Calculated properties

[transition-state theory on ωB97M-V//r²SCAN+rVV10] fluorinated monoclinic HfO2(-111), with 18.3 F per nm², ligand transfer F* + Al(CH3)3 → CH3* + AlF(CH3)2, which hands CH3 to a top Hf atom (originally bonded to 5 F and 3 O), 1.31 nm² cell (remark: r2SCAN+rVV10 missed its lab check on barriers; a higher saddle may lie on the way; the products lie above the transition state; the starting site has a lower form; the surface is metastable, as it has a lower form): log10 of the reaction rate per free site (s⁻¹) from the gas at 1 Torr and 150 °C = 3.5, log10 of the reaction rate per free site (s⁻¹) from the gas at 1 Torr and 250 °C = 2.7, log10 of the reaction rate per free site (s⁻¹) from the gas at 1 Torr and 350 °C = 2.1, log10 of the kinetic constant in s⁻¹ for the adsorbed molecule passing over the barrier at 150 °C = 6.9, log10 of the kinetic constant in s⁻¹ for the adsorbed molecule passing over the barrier at 250 °C = 7.8, log10 of the kinetic constant in s⁻¹ for the adsorbed molecule passing over the barrier at 350 °C = 8.4
[transition-state theory on HSE06-D3(BJ)//r²SCAN+rVV10] Si(001) surface with a 2×1 surface unit cell and H termination, reaction BCl3(g) + H* → BCl2* + HCl(g) (exchange with a surface group; the two bonds swap partners) at a surface Ge atom next to Si, surface cell area 2.36 nm² (remark: not checked against measurements): log10 of the reaction rate per free site in s⁻¹ from the gas at 1 Torr and 400 °C = -5.7, log10 of the reaction rate per free site in s⁻¹ from the gas at 1 Torr and 600 °C = -3.8, log10 of the reaction rate per free site in s⁻¹ from the gas at 1 Torr and 800 °C = -2.5, log10 of the reaction rate per free site in s⁻¹ from the gas at 1 Torr and 1000 °C = -1.6, log10[k(400 °C)/s⁻¹], starting from the adsorbed state = 2.5, log10[k(600 °C)/s⁻¹], starting from the adsorbed state = 4.8
[transition-state theory on r²SCAN+rVV10] Si(111) with one H on each top Si atom, etch step Cl2(g) → Cl (on a further Si) + Cl (on a further Si), with the surface's Si-Si and Si-Si and Si-H parted (the first reaction of Cl2 near the Si-Si back bond of (*Si)2SiCl2; once the site has reacted with 1 HCl), surface unit cell of 1.15 nm² (remark: this method missed its lab check on barriers; another bond may react more easily): log10 of the reaction rate per free site (s⁻¹) from the gas at 1 Torr and 25 °C = -3.7, log10 of the reaction rate per free site (s⁻¹) from the gas at 1 Torr and 250 °C = -0.7, log10 of the reaction rate per free site (s⁻¹) from the gas at 1 Torr and 600 °C = 1.1, log10 of the kinetic constant in s⁻¹ for the adsorbed molecule passing over the barrier at 25 °C = 2.3, log10 of the kinetic constant in s⁻¹ for the adsorbed molecule passing over the barrier at 250 °C = 6.8, log10 of the kinetic constant in s⁻¹ for the adsorbed molecule passing over the barrier at 600 °C = 9.3
[transition-state theory on rev-vdW-DF2//r²SCAN+rVV10] α-cristobalite SiO2(101) with 4.9 single silanols per nm², etch step (*O)3TiF + HF(g) → (*O)2TiF2···*OH (HF adding across the Ti-O back bond; Ti in place of the reacting Si atom), 1.63 nm² cell (remark: r2SCAN+rVV10 missed its lab check on barriers): log10 of the reaction rate per free site in s⁻¹ from the gas phase at 1 Torr and 25 °C = 4.4, log10 of the reaction rate per free site in s⁻¹ from the gas phase at 1 Torr and 250 °C = 3.6, log10 of the reaction rate per free site in s⁻¹ from the gas phase at 1 Torr and 600 °C = 3.2, log base 10 of the per-second reaction rate constant of the adsorbed species at 25 °C = 9.1, log base 10 of the per-second reaction rate constant of the adsorbed species at 250 °C = 10.7, log base 10 of the per-second reaction rate constant of the adsorbed species at 600 °C = 11.6
[transition-state theory on RPBE//r²SCAN+rVV10] otherwise H-covered InN(0001), reaction H2(g) + CH3* → H* + CH4(g) (exchange with a surface group; the molecule's H atom bonds to the surface group's C atom, and the rest of the molecule stays on the surface) at a surface In atom, H on three top atoms in four, a neighbouring In bears H, 1.30 nm² cell (remark: not checked against measurements): log10 of the reaction rate per free site in s⁻¹ from the gas at 1 Torr and 400 °C = -5.4, log10 of the reaction rate per free site in s⁻¹ from the gas at 1 Torr and 550 °C = -3.9, log10 of the reaction rate per free site in s⁻¹ from the gas at 1 Torr and 700 °C = -2.8
[transition-state theory on r²SCAN+rVV10] β-phase Si3N4 (0001) surface functionalized with NH2 at 6.0 groups/nm² and NH at 6.0 groups/nm², etch step (*N)2(*NH)SiF + HF(g) → (*N)2SiF2···*NH2 (HF adding across the Si-N back bond (to *NH); biaxially strained by +4%), 1.62 nm² supercell (remark: this method missed its lab check on barriers; a higher saddle may lie on the way): log10 of the reaction rate per free site in s⁻¹ from the gas phase at 1 Torr and 250 °C = -2.3, log10 of the reaction rate per free site in s⁻¹ from the gas phase at 1 Torr and 600 °C = -0.4, log base 10 of the per-second reaction rate constant of the adsorbed species at 25 °C = -7.8, log base 10 of the per-second reaction rate constant of the adsorbed species at 250 °C = 0.9, log base 10 of the per-second reaction rate constant of the adsorbed species at 600 °C = 5.5
[transition-state theory on RPBE//r²SCAN+rVV10] monolayer MoS2, with one top S in 16 missing, etch step HCl(g) → Cl (on 1 Mo) + H (on 2 Mo) (HCl splitting its H-Cl bond, starting over Mo and S), surface unit cell of 1.40 nm² (remark: not checked against measurements): log10 of the reaction rate per free site (s⁻¹) from the gas at 1 Torr and 25 °C = -14.9, log10 of the reaction rate per free site (s⁻¹) from the gas at 1 Torr and 250 °C = -7.2, log10 of the reaction rate per free site (s⁻¹) from the gas at 1 Torr and 600 °C = -3.0
[transition-state theory on HSE06-D3(BJ)//r²SCAN+rVV10] clean (100) facet of MgO, etch step Cl2(g) → Cl (on 1 Mg) + Cl (on 1 O) (Cl2 breaking its Cl-Cl bond), 1.41 nm² supercell (remark: not checked against measurements; a lower path may exist): log10 of the reaction rate per free site in s⁻¹ from the gas phase at 1 Torr and 250 °C = -0.7, log10 of the reaction rate per free site in s⁻¹ from the gas phase at 1 Torr and 600 °C = 0.7, log base 10 of the per-second reaction rate constant of the adsorbed species at 25 °C = -3.1, log base 10 of the per-second reaction rate constant of the adsorbed species at 250 °C = 3.6, log base 10 of the per-second reaction rate constant of the adsorbed species at 600 °C = 7.1
[transition-state theory on RPBE//r²SCAN+rVV10] clean Ge(111)-2×2 with adatoms, reaction Ge2H6(g) → GeH3* + GeH3* (dissociative adsorption; GeH3 goes to the Ge adatom and GeH3 to the Ge rest atom) at an adatom and the nearest rest atom (bare Ge and bare Ge), 1.66 nm² cell (remark: r2SCAN+rVV10 missed its lab check on barriers): log10 of the reaction rate per free site in s⁻¹ from the gas at 1 Torr and 300 °C = -8.1, log10 of the reaction rate per free site in s⁻¹ from the gas at 1 Torr and 400 °C = -6.5, log10 of the reaction rate per free site in s⁻¹ from the gas at 1 Torr and 500 °C = -5.4